DFT-r2SCAN gives CrGaO3 [R3c] an E_f of -2.25 eV per atom.